Calculated properties

At the r²SCAN level, Y2FeC2 [C2/m] shows a work of adhesion to Al(111) by r2SCAN of 1.64 J/m², an energy of the interface with Al(111) by r2SCAN of 0.52 J/m² and a wetting ratio with Al(111) by r2SCAN of 0.868. At the r²SCAN level, La2O2Te [I4/mmm] (partner: Al(111), face: (0 0 1)) shows a work of adhesion to Al(111) by r2SCAN of 0.19 J/m², a wetting ratio with Al(111) by r2SCAN of 0.099 and an energy of the interface with Al(111) by r2SCAN of 1.46 J/m².